First-principles data

With ωB97X-D3(BJ), we obtain for the post-reaction complex of the ligand exchange TaCl₅ + In(CH₃)₃ → Ta(CH₃)Cl₄ + In(CH₃)₂Cl in the gas phase (singlet spin state) a ΔS with respect to the free reactants at 298 K and 1 bar of -164.9 J/(mol K), a bond length d_Cl–In of the additional bond between the two reacting species of 2.59 Å, a MBO(Cl–In) for the additional bond between reactants 1 and 2 of 0.39 and a total Hirshfeld charge of the reactant 1 fragment of -0.14 e. With r2SCAN+rVV10, we obtain for the band of the twist of NH2 bonded to Hf and Si (mixed with the rock of NH2 bonded to Hf and Si; the lower in wavenumber of 2 such; 2 modes per cell) at the reacting site after the step N-HfCl3* + N2H4 → N-HfCl2(NHNH2)* + HCl (earlier: HfCl4 binds at N-H and loses Cl as HCl) on β-Si3N4(0001) with 6.0 NH2 and 6.0 NH per nm² (1.5 nm² cell) (remark: such values missed their lab check in r2SCAN+rVV10; the product may have lower forms) a minimum harmonic wavenumber among the band's modes of 881 cm⁻¹ and a highest harmonic frequency in the band of 914 cm⁻¹.